First-principles data

ωB97M-V//ωB97X-D3(BJ) run on post-reaction complex for the gas-phase ligand metathesis Al(C2H5)F2 + Zn(C2H5)2 → Al(C2H5)2F + Zn(C2H5)F, singlet (remark: not checked against measurements) finished: ΔH_298 with respect to the isolated reactants = -96.8 kJ/mol
PW6B95-D3(BJ)//ωB97X-D3(BJ) run on reactant complex (RC) for Sc(N(CH3)2)3 + Cl → Sc(CH3NCH2)(N(CH3)2)2 + HCl, a gas-phase abstraction, doublet (remark: not checked against measurements) finished: ΔH_298 with respect to the isolated reactants = -323.3 kJ/mol
PBE0-D3(BJ)//ωB97X-D3(BJ) run on encounter complex in the gas-phase protolytic reaction of RhCl(CO)2 with CH3SH yielding Rh(CH3S)(CO)2 and HCl, singlet (remark: not checked against measurements) finished: ΔH_298 with respect to the isolated reactants = -134.1 kJ/mol
PW6B95-D3(BJ)//ωB97X-D3(BJ) run on precursor complex for gas-phase protolysis, ZnCl2 + (CH3)3CNH2 → Zn((CH3)3CNH)Cl + HCl, singlet (remark: not checked against measurements) finished: ΔH_298 with respect to the isolated reactants = -106.3 kJ/mol